DFT-PBEsol predicts that ZrB12 [Fm-3m, No. 225] (-1.2% isotropic strain within the (111) plane) has a lowest optical phonon at the zone centre (negative if imaginary) of 178.6 cm⁻¹.
MACE-MPA-0 (machine-learned potential) predicts that Ir8Li3ZnGe4 [I4/mmm, No. 139] has a lowest optical phonon at the zone centre (negative if imaginary) of 71.40 cm⁻¹.
SevenNet-0 (machine-learned potential) predicts that La2Ni4GeSb3 [P-4m2, No. 115] has a lowest optical phonon at the zone centre (negative if imaginary) of -30.82 cm⁻¹.
SevenNet-l3i5 (machine-learned potential) predicts that MgZr2Pt9 [P4/mmm] has a lowest optical phonon at the zone centre (negative if imaginary) of 54.56 cm⁻¹.
HISS gives Ti4InC2O [P-6m2, No. 187] a lowest optical phonon at the zone centre (negative if imaginary) of 88.50 cm⁻¹.
DFT-r2SCAN predicts that URhGa5 [P4/mmm, No. 123] (+2.4% [100] uniaxial strain) has a lowest optical phonon at the zone centre (negative if imaginary) of 94.46 cm⁻¹.
DFT-PBEsol predicts that AuSb3O6 [P2/m, No. 10] has a lowest optical phonon at the zone centre (negative if imaginary) of -100.3 cm⁻¹.
PET-OMat-S (machine-learned potential) predicts that Pb2SiS4 [P21/m, No. 11] has a lowest optical phonon at the zone centre (negative if imaginary) of -72.12 cm⁻¹.
MACE-MPA-0 (machine-learned potential) predicts that Cd3Hg2ZnTe6 [P3m1] has a lowest optical phonon at the zone centre (negative if imaginary) of 16.54 cm⁻¹.
DFT-PBEsol gives NaScS2 [R-3m, No. 166] (+3% uniaxial deformation along [11-20], cell otherwise fixed) a lowest optical phonon at the zone centre (negative if imaginary) of 129.6 cm⁻¹, a mean electronic relative permittivity of 6.187 and a long-wavelength refractive index (mean over directions) of 2.487.
HSE06+D3(BJ) gives KrF3 [P21/c] (at 1.5 GPa) a lowest optical phonon at the zone centre (negative if imaginary) of 35.77 cm⁻¹.
PET-OMat-S (machine-learned potential) predicts that Ba4PbBr10 [I4/m, No. 87] has a lowest optical phonon at the zone centre (negative if imaginary) of 29.42 cm⁻¹.
SevenNet-l3i5 (machine-learned potential) predicts that ordered In0.5Ga0.5F3 [R-3, No. 148] has a lowest optical phonon at the zone centre (negative if imaginary) of 110.3 cm⁻¹.
MACE-MPA-0 (machine-learned potential) predicts that Ta3Ir4Al [P4/mmm, No. 123] has a lowest optical phonon at the zone centre (negative if imaginary) of 51.18 cm⁻¹.
DFT-PBEsol gives Sc4SbTe3 [Pmm2, No. 25] a lowest optical phonon at the zone centre (negative if imaginary) of 57.46 cm⁻¹.
PET-OMAD-S (machine-learned potential) gives Hg4SnSe2Te3 [R3m, No. 160] a lowest optical phonon at the zone centre (negative if imaginary) of -42.71 cm⁻¹.